Simulation summary

- BaSrAuO2I (space group C2/m): HSEsol (remark: doubtful: it includes the strain energy of another functional's geometry) ΔE_mix vs. R-3m Ba2AuO2I and R-3m Sr2AuO2I 5.424 meV/atom